Relaxed structures from a DFT study of one CO2 molecule in borosilicate glass with four B to 15 Si (modelled as Si30B8O72)

They can include metastable forms, forms that only their symmetry keeps from distorting, and reference structures, such as a clean host or a free molecule. Many lattices were held, and may come from another functional. Learned potentials proposed many of the starting structures, and made any amorphous part.

A cell of the film with one added CO2 (8 B, 1 C, 74 O and 30 Si atoms), relaxed in r2SCAN+rVV10:
113
Lattice="11.9836 0.0909 0.2505 0.0905 11.5842 0.0179 0.25 0.0179 11.8101" pbc="T T T"
Si 0.724 1.547 0.238
Si 3.2 8.154 0.182
Si 0.946 10.149 0.229
O 11.123 1.879 0.284
O 10.293 5.796 0.261
Si 10.049 10.109 0.333
O 8.971 2.76 0.4
O 6.635 7.884 0.569
O 2.206 9.301 0.725
O 1.016 0.063 0.801
B 10.137 2.442 1.038
O 11.488 9.648 0.961
O 1.312 2.657 1.227
Si 8.073 8.1 1.226
O 3.472 7.132 1.414
O 9.291 11.091 1.392
B 9.888 6.101 1.515
O 8.674 6.7 1.752
O 10.345 2.713 2.352
O 10.714 5.782 2.528
O 7.928 9.109 2.486
O 3.504 2.909 2.581
Si 1.888 2.95 2.69
Si 8.707 10.494 2.803
Si 3.614 7.335 3.017
O 5.853 3.913 3.055
O 1.436 4.451 3.122
O 5.452 1.289 3.348
O 3.335 8.875 3.394
Si 4.819 2.748 3.486
O 8.088 3.363 3.532
O 5.098 6.928 3.533
O 7.705 11.52 3.501
B 7.063 4.246 3.617
O 1.369 1.88 3.775
Si 9.665 3.108 3.766
O 2.498 6.463 3.78
O 9.941 10.177 3.768
B 10.747 5.619 3.877
O 0.307 11.114 4.013
B 2.114 5.195 4.051
O 5.371 10.362 4.114
Si 6.177 0.122 4.175
O 2.945 11.342 4.199
O 7.177 5.432 4.287
O 10.354 4.427 4.418
Si 3.821 10.003 4.422
Si 1.434 0.453 4.509
O 9.908 1.827 4.702
O 11.234 6.621 4.665
Si 5.927 6.351 4.799
Si 10.989 10.526 4.929
O 4.458 2.956 5.053
O 2.452 4.619 5.251
O 11.428 9.129 5.614
O 6.378 0.481 5.75
O 4.928 5.478 5.725
O 6.533 7.535 5.706
O 9.149 7.801 5.694
Si 10.757 7.666 5.795
B 9.766 1.208 5.908
Si 3.905 4.237 5.867
O 3.656 9.46 5.944
O 10.307 11.502 6.049
O 1.281 0.621 6.1
O 7.596 9.815 6.419
Si 7.791 8.214 6.452
O 11.781 3.136 6.584
O 9.171 1.856 6.945
C 0.3 3.857 7.002
Si 6.73 11.045 7.016
O 11.218 7.108 7.233
O 3.751 3.784 7.383
Si 3.888 9.851 7.504
Si 1.488 0.402 7.672
O 0.795 4.669 7.68
O 5.353 10.516 7.663
O 7.916 7.771 7.996
O 2.763 10.92 7.955
O 7.463 0.248 8.143
Si 8.195 1.687 8.214
O 7.078 2.876 8.162
O 1.886 1.853 8.274
O 1.489 7.447 8.351
O 3.819 8.545 8.445
Si 11.868 7.547 8.638
O 12.177 11.554 8.613
O 6.928 5.464 8.662
O 3.593 5.939 8.822
Si 3.698 4.343 8.89
O 11.388 9.054 8.982
Si 2.914 7.369 9.091
Si 7.503 6.858 9.246
Si 6.619 3.989 9.252
B 1.999 2.376 9.53
O 9.003 1.849 9.619
O 5.064 3.892 9.625
O 2.51 3.626 9.717
Si 11.813 10.429 9.708
O 11.371 6.504 9.75
O 10.016 4.23 10.094
O 6.354 7.636 10.079
O 8.773 6.571 10.201
O 1.144 10.139 10.407
Si 10.16 5.796 10.512
O 1.618 1.618 10.583
Si 8.966 3.108 10.648
O 7.471 3.742 10.607
O 2.762 7.48 10.703
O 10.582 10.829 10.708
B 6.059 8.107 11.32
O 4.878 8.769 11.525
O 9.362 8.809 11.981

A cell of the film with one added CO2 (8 B, 1 C, 74 O and 30 Si atoms), relaxed in r2SCAN+rVV10:
113
Lattice="11.9836 0.0909 0.2505 0.0905 11.5842 0.0179 0.25 0.0179 11.8101" pbc="T T T"
Si 1.103 10.322 0.143
Si 0.609 1.703 0.21
Si 10.19 10.169 0.238
O 6.763 8.018 0.407
O 10.986 1.833 0.532
O 2.388 9.51 0.646
O 1.173 0.255 0.656
O 8.876 2.796 0.75
O 11.647 9.828 0.901
O 1.251 2.835 1.146
Si 8.187 8.169 1.121
O 3.657 7.3 1.245
O 9.359 11.154 1.244
B 10.03 2.356 1.347
B 9.912 6.074 1.468
O 8.742 6.76 1.684
O 3.546 2.781 2.381
O 8.014 9.189 2.372
O 10.575 5.503 2.497
Si 1.941 3.005 2.587
O 10.251 2.457 2.681
Si 8.708 10.627 2.651
Si 3.692 7.485 2.851
O 5.807 3.956 3.109
O 1.59 4.498 3.095
O 7.517 0.083 3.172
O 3.421 9.028 3.216
O 5.142 7.062 3.444
Si 4.695 2.861 3.513
O 2.489 6.637 3.486
O 1.371 1.932 3.649
O 8.033 3.394 3.68
B 7.008 4.277 3.705
O 9.867 10.43 3.733
O 5.409 1.463 3.823
B 10.724 5.511 3.852
Si 9.574 3.069 4.022
B 2.048 5.449 3.959
O 0.312 11.194 3.986
O 5.417 10.464 4.109
Si 6.28 0.176 4.201
O 2.958 11.414 4.174
O 7.12 5.494 4.315
Si 3.859 10.085 4.333
Si 1.449 0.543 4.449
O 10.37 4.39 4.549
O 11.291 6.591 4.475
Si 5.896 6.478 4.752
O 3.909 3.334 4.85
Si 10.99 10.578 4.867
O 9.697 1.934 5.139
O 2.18 5.195 5.309
O 11.425 9.109 5.379
O 4.787 5.714 5.647
Si 10.846 7.622 5.643
O 9.229 7.676 5.588
O 6.831 0.255 5.734
O 6.576 7.632 5.654
Si 3.61 4.615 5.797
O 3.68 9.419 5.801
O 1.308 0.793 6.034
O 6.318 3.138 6.056
O 10.398 11.446 6.112
B 9.826 1.135 6.229
Si 7.922 8.056 6.444
C 5.62 2.376 6.607
O 7.883 9.643 6.701
O 4.907 1.625 7.143
O 11.404 7.126 7.068
Si 6.933 10.885 7.085
O 3.561 4.098 7.3
Si 3.955 9.811 7.354
O 9.476 1.604 7.464
O 5.47 10.355 7.504
Si 1.59 0.428 7.575
O 2.901 10.964 7.762
O 8.074 7.338 7.873
O 0.323 11.346 8.202
O 7.491 0.128 8.302
O 1.981 1.828 8.277
O 1.578 7.055 8.349
O 3.764 8.509 8.284
O 7.28 2.741 8.451
Si 8.322 1.495 8.577
Si 11.966 7.371 8.554
Si 3.703 4.371 8.878
O 6.865 5.317 8.895
O 11.657 8.898 9.011
O 3.847 5.961 9.075
Si 2.992 7.33 9.074
Si 7.549 6.729 9.253
Si 6.604 3.829 9.445
B 1.862 2.493 9.457
O 5.008 3.626 9.486
O 11.277 6.272 9.517
O 2.423 3.731 9.63
Si 11.982 10.365 9.61
O 6.476 7.743 9.917
O 8.929 1.655 10.081
O 9.877 4.115 10.324
O 8.77 6.507 10.283
O 1.31 10.252 10.326
O 1.181 1.911 10.466
Si 10.159 5.708 10.518
O 2.781 7.686 10.637
O 10.717 10.784 10.562
O 7.328 3.611 10.881
Si 8.852 3.02 10.977
B 6.186 8.237 11.155
O 5.008 8.918 11.327
Si 3.584 8.364 11.862
O 9.553 8.832 11.929
O 10.675 5.917 12.031

A cell of the film with one added CO2 (8 B, 1 C, 74 O and 30 Si atoms), relaxed in r2SCAN+rVV10:
113
Lattice="11.3768 0.2237 0.1267 0.2234 11.6565 -0.1698 0.1243 -0.1699 11.7415" pbc="T T T"
O 10.663 2.814 0.165
Si 9.328 6.737 0.442
O 10.185 5.376 0.484
Si 6.516 5.708 0.476
O 5.597 2.426 0.646
Si 11.31 4.228 0.646
O 3.493 4.071 0.848
O 1.885 9.193 0.811
O 10.636 10.923 0.845
O 7.84 6.448 1.006
C 1.955 8.058 1.086
Si 6.402 1.12 1.195
O 2.019 6.926 1.365
O 10.008 7.844 1.404
Si 4.855 3.581 1.537
O 7.873 1.562 1.687
O 5.858 4.84 1.675
O 0.42 3.81 2.056
Si 10.917 11.107 2.422
O 5.578 0.512 2.462
O 2.913 0.789 2.527
O 1.029 11.441 2.513
B 2.352 11.404 2.791
O 4.496 2.868 2.945
Si 9.813 8.387 2.915
Si 8.657 1.757 3.09
O 9.557 3.098 3.061
O 10.784 9.653 3.12
Si 4.337 1.258 3.169
O 8.277 8.867 3.166
O 9.612 0.459 3.269
Si 11.03 3.582 3.532
O 2.977 10.419 3.528
O 10.174 7.211 3.953
O 0.376 2.153 4.203
O 6.828 6.928 4.222
O 7.596 1.974 4.31
O 6.846 4.27 4.445
Si 7.374 8.445 4.436
O 10.95 4.811 4.561
O 6.162 9.482 4.67
O 4.333 1.029 4.767
B 2.724 9.998 4.808
B 7.059 3.034 4.999
Si 10.176 6.106 5.123
Si 7.119 5.68 5.219
O 1.453 9.756 5.22
B 3.346 1.618 5.505
O 8.698 5.643 5.591
O 2.159 0.959 5.669
Si 0.616 1.493 5.657
O 3.733 9.78 5.691
O 8.308 8.398 5.771
O 3.488 2.897 5.968
Si 5.291 9.699 6.03
O 11.104 0.394 6.073
O 6.722 2.889 6.32
Si 0.414 10.344 6.291
O 10.969 6.672 6.409
O 10.572 9.536 6.463
O 6.223 5.897 6.555
O 0.347 2.606 6.791
O 5.776 11.037 6.807
Si 9.077 9.204 6.933
O 5.572 8.433 7.014
O 3.671 6.672 7.074
O 8.362 10.626 7.126
B 3.858 3.176 7.247
O 9.118 2.824 7.335
B 3.004 5.538 7.434
Si 5.262 6.892 7.403
O 1.666 5.5 7.595
Si 7.542 2.622 7.675
O 3.757 4.43 7.721
Si 11.504 6.147 7.843
O 1.026 10.467 7.779
Si 7.055 11.275 7.781
O 4.31 2.155 8.043
Si 10.558 3.238 7.957
O 7.178 1.157 8.218
O 10.642 4.827 8.253
O 9.035 8.352 8.312
O 7.116 3.668 8.841
O 2.329 0.699 8.917
O 5.46 6.649 8.995
O 11.324 7.308 8.964
Si 1.904 10.912 9.047
O 6.756 10.555 9.195
O 10.779 2.421 9.325
O 3.096 9.864 9.305
Si 3.623 1.55 9.374
Si 10.031 8.098 9.568
O 4.688 0.625 10.135
B 7.538 3.675 10.14
B 3.857 9.197 10.209
O 3.122 2.734 10.316
O 10.403 9.509 10.26
O 3.573 5.326 10.387
Si 4.58 6.588 10.36
O 3.604 7.875 10.41
O 0.992 10.982 10.381
Si 5.83 11.037 10.42
O 8.481 2.791 10.589
O 9.7 0.481 10.737
Si 9.923 2.079 10.657
O 9.345 7.143 10.676
O 4.896 9.793 10.875
O 6.993 4.58 10.976
Si 10.858 10.878 10.988
Si 2.905 4.077 11.156
O 1.319 4.282 11.36
O 5.556 6.597 11.65
O 6.808 11.49 11.618

A cell of the film with one added CO2 (8 B, 1 C, 74 O and 30 Si atoms), relaxed in r2SCAN+rVV10:
113
Lattice="11.3768 0.2237 0.1267 0.2234 11.6565 -0.1698 0.1243 -0.1699 11.7415" pbc="T T T"
O 10.664 2.834 0.175
Si 9.32 6.753 0.427
O 10.185 5.397 0.501
Si 6.509 5.71 0.467
O 5.576 2.442 0.643
Si 11.309 4.25 0.651
O 10.66 10.888 0.828
O 3.484 4.121 0.861
O 7.833 6.453 0.986
Si 6.399 1.146 1.19
O 9.966 7.887 1.374
Si 4.844 3.599 1.54
O 7.87 1.597 1.676
O 5.857 4.85 1.677
O 1.608 6.854 1.703
O 0.435 3.834 2.062
Si 10.922 11.099 2.405
O 5.586 0.534 2.462
O 2.918 0.782 2.533
O 1.053 11.39 2.475
C 1.977 6.627 2.79
B 2.369 11.387 2.792
O 4.477 2.881 2.941
Si 9.792 8.396 2.894
O 9.565 3.123 3.05
Si 8.668 1.779 3.072
O 10.75 9.666 3.132
O 9.636 0.487 3.226
Si 4.339 1.269 3.17
O 8.253 8.861 3.156
Si 11.037 3.593 3.532
O 2.996 10.41 3.537
O 2.35 6.407 3.875
O 10.178 7.202 3.907
O 0.379 2.154 4.194
O 6.797 6.934 4.224
O 7.615 1.987 4.302
O 6.823 4.271 4.438
Si 7.359 8.447 4.432
O 10.961 4.821 4.563
O 6.159 9.494 4.68
O 4.341 1.043 4.769
B 2.728 9.986 4.813
B 7.063 3.04 4.993
Si 10.165 6.116 5.1
Si 7.102 5.681 5.21
O 1.451 9.749 5.209
B 3.348 1.629 5.502
Si 0.62 1.495 5.65
O 8.688 5.64 5.553
O 2.164 0.963 5.663
O 8.32 8.391 5.748
O 3.728 9.77 5.707
O 3.48 2.91 5.957
Si 5.288 9.703 6.041
O 11.108 0.394 6.055
O 6.735 2.892 6.315
Si 0.418 10.347 6.283
O 10.938 6.701 6.386
O 10.572 9.546 6.473
O 6.229 5.899 6.562
O 0.354 2.603 6.788
O 5.761 11.046 6.818
Si 9.072 9.2 6.919
O 5.591 8.439 7.021
O 3.679 6.694 7.063
O 8.345 10.618 7.101
B 3.84 3.196 7.238
O 9.13 2.826 7.331
B 2.998 5.564 7.403
Si 5.268 6.899 7.406
O 1.658 5.532 7.536
Si 7.553 2.624 7.67
O 3.739 4.45 7.708
Si 11.499 6.171 7.809
O 1.044 10.488 7.763
Si 7.054 11.278 7.775
O 4.287 2.175 8.038
Si 10.567 3.252 7.95
O 7.19 1.158 8.206
O 10.648 4.844 8.223
O 9.019 8.345 8.294
O 7.127 3.665 8.839
O 11.322 7.325 8.935
O 2.316 0.723 8.951
O 5.454 6.658 8.999
Si 1.928 10.909 9.034
O 6.77 10.566 9.196
O 10.789 2.457 9.332
O 3.153 9.889 9.25
Si 3.622 1.571 9.38
Si 10.023 8.098 9.546
O 4.704 0.647 10.118
B 7.541 3.668 10.141
B 3.879 9.219 10.188
O 10.377 9.516 10.23
O 3.143 2.752 10.339
O 3.553 5.353 10.382
Si 4.564 6.613 10.361
O 3.605 7.91 10.404
O 1.029 10.909 10.382
Si 5.84 11.058 10.414
O 8.483 2.781 10.592
O 9.752 0.491 10.733
Si 9.938 2.093 10.66
O 9.345 7.132 10.65
O 4.901 9.823 10.876
O 6.987 4.568 10.977
Si 10.876 10.86 10.972
Si 2.902 4.103 11.158
O 1.316 4.296 11.36
O 5.544 6.595 11.647
O 6.814 11.518 11.613

A cell of the film with one added CO2 (8 B, 1 C, 74 O and 30 Si atoms), relaxed in r2SCAN+rVV10:
113
Lattice="11.3768 0.2237 0.1267 0.2234 11.6565 -0.1698 0.1243 -0.1699 11.7415" pbc="T T T"
O 10.663 2.814 0.192
Si 9.327 6.738 0.447
O 10.187 5.377 0.515
Si 6.514 5.7 0.485
O 5.574 2.436 0.663
Si 11.309 4.23 0.667
O 10.655 10.874 0.845
O 3.483 4.117 0.887
O 7.838 6.442 1.004
Si 6.398 1.139 1.209
O 9.982 7.865 1.396
Si 4.846 3.593 1.564
O 7.868 1.591 1.696
O 5.859 4.844 1.697
O 1.701 6.691 1.955
O 0.437 3.811 2.077
Si 10.922 11.088 2.421
O 5.583 0.523 2.478
O 2.916 0.781 2.548
O 1.053 11.383 2.486
B 2.367 11.384 2.806
C 2.194 6.152 2.87
Si 9.801 8.381 2.913
O 4.482 2.871 2.964
Si 8.668 1.768 3.092
O 9.564 3.112 3.071
O 9.636 0.476 3.241
Si 4.338 1.26 3.188
O 8.259 8.845 3.169
O 10.751 9.657 3.152
Si 11.038 3.578 3.55
O 2.997 10.415 3.557
O 2.688 5.626 3.789
O 10.174 7.191 3.934
O 0.379 2.14 4.213
O 6.805 6.92 4.243
O 7.617 1.971 4.324
Si 7.367 8.434 4.447
O 6.831 4.257 4.457
O 10.966 4.81 4.576
O 6.165 9.48 4.694
O 4.338 1.03 4.786
B 2.731 9.984 4.83
B 7.064 3.025 5.012
Si 10.167 6.102 5.12
Si 7.107 5.667 5.23
O 1.456 9.741 5.23
B 3.348 1.617 5.522
O 8.693 5.625 5.579
O 2.163 0.951 5.685
Si 0.62 1.483 5.67
O 3.734 9.759 5.719
O 8.325 8.382 5.766
O 3.483 2.896 5.979
O 11.108 0.382 6.076
Si 5.293 9.688 6.054
O 6.731 2.877 6.333
Si 0.422 10.336 6.304
O 10.95 6.684 6.402
O 10.58 9.531 6.497
O 6.232 5.883 6.581
O 0.351 2.592 6.806
O 5.769 11.029 6.834
Si 9.078 9.186 6.939
O 5.591 8.422 7.033
O 3.679 6.675 7.07
O 8.354 10.605 7.126
B 3.845 3.181 7.258
O 9.126 2.814 7.35
B 3.002 5.545 7.42
Si 5.267 6.883 7.42
O 1.662 5.511 7.56
Si 7.55 2.61 7.689
O 3.745 4.435 7.731
Si 11.503 6.154 7.829
O 1.051 10.481 7.783
Si 7.058 11.262 7.795
Si 10.563 3.239 7.968
O 4.293 2.16 8.057
O 7.19 1.143 8.226
O 10.646 4.832 8.242
O 9.023 8.327 8.312
O 7.122 3.65 8.858
O 2.317 0.717 8.978
O 5.447 6.645 9.013
O 11.327 7.309 8.954
Si 1.931 10.902 9.057
O 6.773 10.55 9.216
O 10.787 2.444 9.349
O 3.156 9.883 9.275
Si 3.629 1.56 9.402
Si 10.027 8.083 9.564
O 4.71 0.633 10.136
B 7.539 3.654 10.16
B 3.882 9.211 10.211
O 10.381 9.502 10.246
O 3.16 2.743 10.363
O 3.55 5.346 10.406
Si 4.564 6.603 10.379
O 3.608 7.902 10.424
O 1.028 10.9 10.402
Si 5.845 11.046 10.434
O 8.481 2.767 10.609
O 9.748 0.475 10.747
Si 9.935 2.076 10.676
O 9.352 7.119 10.671
O 4.905 9.812 10.899
O 6.989 4.556 10.996
Si 10.875 10.847 10.989
Si 2.906 4.092 11.18
O 1.318 4.276 11.379
O 6.819 11.511 11.631
O 5.55 6.586 11.662

A cell of the film with one added CO2 (8 B, 1 C, 74 O and 30 Si atoms), relaxed in r2SCAN+rVV10:
113
Lattice="11.3768 0.2237 0.1267 0.2234 11.6565 -0.1698 0.1243 -0.1699 11.7415" pbc="T T T"
O 10.665 2.819 0.171
Si 9.312 6.743 0.445
O 10.162 5.375 0.505
Si 6.51 5.698 0.463
O 5.585 2.427 0.663
Si 11.295 4.237 0.658
O 10.678 10.872 0.842
O 3.477 4.076 0.854
O 7.819 6.455 0.997
Si 6.392 1.122 1.213
O 9.978 7.857 1.401
Si 4.84 3.587 1.545
O 3.276 8.264 1.554
O 7.871 1.558 1.686
O 5.837 4.853 1.671
C 4.388 8.556 1.767
O 5.497 8.845 1.987
O 0.42 3.817 2.064
Si 10.933 11.081 2.421
O 5.58 0.528 2.493
O 2.917 0.791 2.547
O 1.059 11.385 2.498
B 2.371 11.398 2.817
Si 9.802 8.383 2.919
O 4.481 2.883 2.957
Si 8.669 1.75 3.082
O 9.559 3.099 3.058
O 10.771 9.647 3.144
O 9.64 0.463 3.239
Si 4.336 1.274 3.193
O 8.273 8.873 3.183
Si 11.03 3.578 3.537
O 3.01 10.441 3.578
O 10.161 7.188 3.935
O 0.379 2.14 4.196
O 6.811 6.919 4.206
O 7.616 1.959 4.313
O 6.836 4.248 4.419
Si 7.358 8.437 4.436
O 10.953 4.799 4.576
O 6.161 9.478 4.719
O 4.334 1.048 4.791
B 2.724 9.985 4.839
B 7.067 3.021 4.991
Si 10.16 6.095 5.115
Si 7.107 5.661 5.19
O 1.443 9.752 5.223
B 3.335 1.621 5.523
O 8.683 5.616 5.566
O 2.153 0.95 5.675
Si 0.61 1.485 5.654
O 3.719 9.73 5.727
O 8.301 8.36 5.77
O 3.46 2.9 5.988
O 11.091 0.389 6.06
Si 5.279 9.675 6.069
O 6.734 2.889 6.314
Si 0.394 10.339 6.285
O 10.935 6.674 6.405
O 6.208 5.87 6.524
O 10.549 9.536 6.461
O 0.345 2.597 6.789
O 5.734 11.023 6.85
Si 9.056 9.181 6.929
O 5.579 8.409 7.049
O 3.668 6.663 7.054
O 8.322 10.594 7.119
O 9.122 2.803 7.342
B 3.835 3.18 7.265
B 2.988 5.54 7.421
Si 5.261 6.858 7.391
O 1.65 5.507 7.562
Si 7.543 2.609 7.672
O 3.733 4.433 7.738
Si 11.489 6.145 7.83
O 1.002 10.474 7.774
Si 7.036 11.262 7.794
Si 10.559 3.23 7.958
O 4.293 2.161 8.061
O 7.17 1.145 8.207
O 10.636 4.82 8.245
O 9.022 8.335 8.31
O 7.121 3.651 8.844
O 2.307 0.7 8.925
O 5.47 6.57 8.971
O 11.316 7.3 8.955
Si 1.913 10.893 9.025
O 3.138 9.869 9.218
O 6.753 10.56 9.221
O 10.792 2.423 9.331
Si 3.602 1.548 9.387
Si 10.022 8.084 9.563
O 4.671 0.626 10.146
B 7.546 3.647 10.143
B 3.868 9.186 10.14
O 10.39 9.499 10.246
O 3.087 2.723 10.335
Si 4.57 6.562 10.322
O 3.623 7.867 10.305
O 3.549 5.316 10.383
O 1.038 10.898 10.39
Si 5.81 11.037 10.434
O 8.484 2.751 10.583
O 9.755 0.467 10.747
Si 9.94 2.068 10.661
O 9.338 7.129 10.672
O 4.864 9.792 10.87
O 7.009 4.548 10.99
Si 10.887 10.843 10.987
Si 2.884 4.076 11.163
O 1.304 4.307 11.379
O 5.546 6.574 11.614
O 6.776 11.483 11.644

A cell of the film with one added CO2 (8 B, 1 C, 74 O and 30 Si atoms), relaxed in r2SCAN+rVV10:
113
Lattice="11.3768 0.2237 0.1267 0.2234 11.6565 -0.1698 0.1243 -0.1699 11.7415" pbc="T T T"
O 10.658 2.725 0.111
O 10.131 5.275 0.426
Si 6.483 5.619 0.416
Si 9.287 6.647 0.39
O 5.56 2.339 0.589
Si 11.273 4.149 0.6
O 3.458 3.995 0.801
O 10.63 10.77 0.775
O 7.798 6.369 0.953
Si 6.363 1.03 1.139
O 9.973 7.74 1.36
Si 4.823 3.495 1.482
O 7.836 1.465 1.627
O 5.823 4.756 1.62
O 0.386 3.749 2.013
O 5.538 0.427 2.406
Si 10.895 10.989 2.352
O 1.019 11.305 2.407
O 2.875 0.721 2.477
B 2.333 11.317 2.732
O 4.469 2.789 2.893
Si 9.778 8.285 2.868
Si 8.635 1.656 3.02
O 9.532 2.995 2.972
Si 4.304 1.178 3.119
O 8.24 8.767 3.106
O 10.742 9.555 3.081
O 9.598 0.361 3.18
Si 10.991 3.487 3.476
O 2.966 10.355 3.484
O 10.137 7.112 3.913
O 3.551 7.286 3.86
O 0.342 2.05 4.135
C 2.964 6.313 4.138
O 6.806 6.829 4.175
O 7.59 1.877 4.256
O 6.853 4.178 4.404
O 2.382 5.337 4.409
Si 7.329 8.356 4.374
O 10.859 4.69 4.524
O 6.107 9.383 4.595
O 4.311 0.948 4.715
B 2.704 9.914 4.753
B 7.054 2.936 4.951
Si 10.139 6.011 5.088
O 1.431 9.635 5.148
Si 7.094 5.592 5.184
B 3.322 1.526 5.457
O 2.132 0.869 5.604
Si 0.587 1.392 5.589
O 8.662 5.586 5.596
O 8.258 8.343 5.713
O 3.698 9.749 5.664
O 3.468 2.795 5.936
O 11.085 0.283 5.993
Si 5.259 9.616 5.964
Si 0.393 10.234 6.218
O 6.704 2.783 6.268
O 10.974 6.569 6.35
O 10.548 9.428 6.402
O 6.165 5.801 6.498
O 0.316 2.499 6.728
O 5.786 10.942 6.735
O 5.522 8.342 6.944
Si 9.05 9.113 6.88
O 3.618 6.572 6.999
O 8.37 10.545 7.119
B 3.836 3.081 7.212
O 9.095 2.707 7.282
Si 5.209 6.806 7.341
B 2.969 5.432 7.389
Si 7.518 2.522 7.628
O 1.638 5.382 7.584
O 3.743 4.34 7.675
O 1.009 10.369 7.704
Si 7.038 11.181 7.738
Si 11.477 6.041 7.795
Si 10.532 3.133 7.898
O 4.28 2.065 8.018
O 7.143 1.066 8.185
O 10.604 4.724 8.188
O 9.001 8.23 8.239
O 7.107 3.578 8.79
O 2.286 0.606 8.874
O 5.395 6.575 8.934
O 11.287 7.2 8.913
Si 1.89 10.799 8.973
O 6.703 10.46 9.143
O 3.108 9.773 9.204
Si 3.577 1.459 9.339
O 10.766 2.326 9.27
Si 9.991 7.992 9.504
O 4.639 0.537 10.106
B 7.528 3.579 10.092
B 3.829 9.105 10.147
O 10.35 9.416 10.171
O 3.061 2.642 10.278
O 3.533 5.238 10.334
Si 4.527 6.51 10.309
O 0.991 10.818 10.322
O 3.551 7.796 10.368
Si 5.786 10.946 10.372
O 8.47 2.69 10.537
Si 9.916 1.985 10.605
O 9.305 7.051 10.624
O 9.711 0.386 10.694
O 4.853 9.705 10.833
O 6.981 4.48 10.932
Si 10.843 10.758 10.921
Si 2.865 3.995 11.108
O 1.286 4.23 11.332
O 5.522 6.5 11.582
O 6.772 11.4 11.563

A cell of the film with one added CO2 (8 B, 1 C, 74 O and 30 Si atoms), relaxed in r2SCAN+rVV10:
113
Lattice="11.3768 0.2237 0.1267 0.2234 11.6565 -0.1698 0.1243 -0.1699 11.7415" pbc="T T T"
O 10.564 3.039 0.158
O 10.243 5.632 0.243
Si 9.276 6.903 0.428
Si 6.572 5.676 0.462
O 5.721 2.271 0.571
Si 11.243 4.432 0.627
O 3.643 3.931 0.817
O 10.844 10.937 0.885
O 7.851 6.454 1.043
O 1.56 1.962 1.093
Si 6.523 0.976 1.156
Si 5.022 3.43 1.48
O 9.941 7.95 1.458
O 7.987 1.461 1.615
O 5.991 4.709 1.622
C 1.932 2.447 2.09
O 0.114 4.149 2.107
O 5.8 0.344 2.482
O 3.188 0.46 2.532
Si 11.027 11.142 2.476
O 1.184 11.351 2.635
O 4.757 2.672 2.883
B 2.518 11.196 2.867
Si 8.675 1.773 3.046
O 9.384 3.225 3.013
Si 9.746 8.47 2.973
O 2.269 2.973 3.076
O 9.753 0.576 3.241
Si 4.554 1.075 3.191
O 8.202 8.939 3.215
O 10.726 9.727 3.197
Si 10.809 3.743 3.566
O 3.069 10.191 3.62
O 10.083 7.281 4.011
O 7.57 1.958 4.239
O 6.771 6.952 4.238
O 11.461 2.457 4.315
O 6.854 4.285 4.418
Si 7.295 8.476 4.469
O 10.798 4.88 4.688
O 6.058 9.479 4.724
O 4.402 0.994 4.796
B 7.072 3.035 4.945
B 2.712 9.875 4.903
Si 7.041 5.691 5.228
Si 10.059 6.209 5.214
O 1.412 9.728 5.237
O 2.12 1.063 5.403
B 3.36 1.646 5.413
Si 0.568 1.554 5.569
O 8.592 5.726 5.689
O 8.235 8.442 5.803
O 3.655 9.718 5.867
O 11.125 0.425 6.043
O 3.524 2.883 5.958
Si 5.235 9.68 6.116
O 6.774 2.884 6.271
Si 0.384 10.376 6.284
O 10.515 9.604 6.427
O 6.088 5.864 6.528
O 10.865 6.772 6.489
O 0.388 2.616 6.778
O 5.703 11.052 6.839
Si 9.024 9.299 6.914
O 8.314 10.735 7.027
O 5.569 8.418 7.088
B 3.835 3.19 7.245
O 3.611 6.706 7.155
O 9.156 2.763 7.332
Si 5.214 6.877 7.444
B 2.916 5.575 7.474
Si 7.565 2.638 7.644
O 1.58 5.587 7.65
O 3.631 4.435 7.71
O 0.983 10.48 7.779
Si 7.017 11.329 7.753
Si 10.587 3.231 7.944
Si 11.41 6.192 7.901
O 4.338 2.214 8.068
O 7.115 1.209 8.22
O 10.594 4.824 8.237
O 8.995 8.526 8.331
O 2.414 0.638 8.817
O 7.155 3.742 8.764
O 5.463 6.601 9.022
Si 1.946 10.883 9
O 11.187 7.309 9.055
O 6.779 10.557 9.148
O 3.091 9.775 9.227
O 10.841 2.444 9.329
Si 3.644 1.535 9.359
Si 9.959 8.235 9.598
O 4.712 0.616 10.136
B 7.583 3.707 10.062
B 3.854 9.137 10.157
O 3.041 2.682 10.3
O 10.459 9.614 10.27
O 3.614 5.258 10.415
Si 4.586 6.546 10.392
O 3.603 7.828 10.421
O 1.106 11.005 10.379
Si 5.842 10.996 10.379
O 8.471 2.75 10.468
Si 9.953 2.153 10.655
O 9.15 7.409 10.726
O 9.82 0.558 10.843
O 4.892 9.757 10.801
O 7.106 4.625 10.923
Si 10.977 10.94 11.028
Si 2.945 4.013 11.184
O 1.402 4.337 11.516
O 6.856 11.346 11.584
O 5.56 6.535 11.685
